Compound & Symmetry & System & Theory & Remark & Defect formation energy [eV] \\
\hline
Ga4AlN2As3 & R3m & neutral N vacancy (next to 4 Ga), 30-atom cell, from the pure elements & DFT-HSE06 & doubtful: it includes the strain energy of another functional's geometry & 0.94 \\